According to HSE, BaCaMgSbAs (space group Cmc2_1) has a calculated band gap of 1.12 eV.
According to r2SCAN+rVV10, Rb2PbHBr5 (space group Cmc2_1) has a calculated band gap of 3.16 eV.
According to HSE, La2ThRe2N6 (space group I4/mmm) has a calculated band gap of 0.00 eV.
At the r²SCAN level, Zr2Fe3Ni (space group R-3m) shows a calculated band gap of 0.00 eV.
According to HSE, Ru2OBr8 (space group C2/m) has a calculated band gap of 0.80 eV.
At the r²SCAN level, CeCuMgS3 (space group P21/m) shows a calculated band gap of 0.54 eV.
At the r²SCAN level, TlSr3RhO6 (space group R-3c) shows a calculated band gap of 0.89 eV.
At the HSE level, CaPtSi (space group P2_13) shows a calculated band gap of 0.00 eV.